## tetragonal Cd2Pb2S3Se (space group I4/mmm)
MACE-MPA-0 (machine-learned potential) results
bulk modulus: 51 GPa

## VCr2SeSTe4, sheet
r²SCAN results
remark: not the ground state
density of states within about 0.4 eV of the Fermi level: 0.415 states/eV per atom
spin polarisation near the Fermi level: 39.61 %
largest spin moment on one atom: 2.621 μB

## tetragonal BaFPZn (space group P4/nmm), neutral P antisite on the Zn site (PZn), 32-atom supercell, elemental reference states
GGA-PBE results
remark: doubtful
formation energy: 2.28 eV

## Hf3ZrSe5Te3 (space group Pm), I substituting for Se (site 2 of 5), 1 in 10
PBE+D3(BJ) results
substitution energy: 0.16 eV

## orthorhombic ordered Sn0.5Ge0.5Se (space group Pmc21), 2D sheet, 2 ML
rev-vdW-DF2 results
cleavage energy: 0.52 J/m2

## hexagonal germanium(IV) oxide, Al on the Ge site (AlGe), dopant: Al, 16.7%
PBE+D3 results
net spin moment of the cell: 1 μB
largest spin moment on one atom: 0.315 μB

## orthorhombic PtSiZr (001) (space group Pnma), 7.5 Å slab
PW91 results
work function: 3.97 eV

## rhombohedral Hf5N7Zr2 (space group R-3m), Pb on the Hf site (PbHf) (site 2 of 3), dopant: Pb, 20%
optB86b-vdW results
density of states within about 0.4 eV of the Fermi level: 0.216 states/eV per atom